Simulation summary

[optB88-vdW] Li2Ba2ZrS5 (C2/m, #12) (remark: doubtful: it includes the strain energy of another functional's geometry): energy of formation = -1.99 eV per atom
[LDA] BaZnInGa2 (Imm2) (remark: doubtful: it includes the strain energy of another functional's geometry): energy of formation = -0.40 eV per atom
[r2SCAN] Ti2WCo3Al2Ge (Pm): energy of formation = -0.24 eV per atom
[vdW-DF-cx] TaIr2 (I41/amd) (remark: doubtful: it includes the strain energy of another functional's geometry): energy of formation = -0.66 eV per atom
[r2SCAN] Au2ZnAt4 (I-42m, #121) (remark: doubtful: it includes the strain energy of another functional's geometry): energy of formation = -0.36 eV per atom
[r2SCAN] Ta4NbGe (Amm2, #38): energy of formation = -0.13 eV per atom
[r²SCAN+SOC] Sr3Mg2Zn7 (C2/m, #12) (remark: doubtful: it includes the strain energy of another functional's geometry): energy of formation = -0.18 eV per atom
[r²SCAN+SOC] LaYAuZn (P4mm, #99): energy of formation = -0.64 eV per atom
[r2SCAN] YScN2 (C2/m): energy of formation = -2.06 eV per atom
[PBEsol] Ba4Sn2Bi5 (P2/m): energy of formation = -0.72 eV per atom
[HSE06] Ta3Al2C (P4_132, #213) (remark: doubtful: it includes the strain energy of another functional's geometry): energy of formation = -0.58 eV per atom
[LDA] Be2Zr (P6/mmm, #191) (remark: doubtful: it includes the strain energy of another functional's geometry): energy of formation = -0.14 eV per atom
[r2SCAN] Rb2GeClI3 (Immm, #71): energy of formation = -1.35 eV per atom
[r2SCAN] Ga3AlN4 (Cm): energy of formation = -0.93 eV per atom
[r²SCAN+SOC] MgLa2P2 (P4/mbm, #127) (remark: doubtful: it includes the strain energy of another functional's geometry): energy of formation = -1.34 eV per atom
[r²SCAN+D3(BJ)] Sc6PAs5 (C2/m, #12): energy of formation = -1.66 eV per atom